DFT results

phenacite-type Ge$_{3}$N$_{4}$ by DFT (PBE) → cell volume per atom 12.7 Å^3/atom
PtNi$_{2}$TeO$_{6}$ (space group R3), under uniaxial strain of -1.6% in the [11$\bar{2}$0] direction by DFT (PBE) → average transverse strain 0.667 %
Ti$_{3}$Cr$_{3}$Al$_{2}$C$_{4}$ (space group P3m1) by DFT (PBE) → ΔE$_{f}$ -0.46 eV/atom
Cd$_{2}$SSe (space group P3m1), under uniaxial strain of -0.75% in the [0001] direction by Stillinger-Weber (force field) → total energy per atom referenced to zero strain 0.462 meV/atom, σ$_{uniaxial}$ (tensile > 0) -0.748 GPa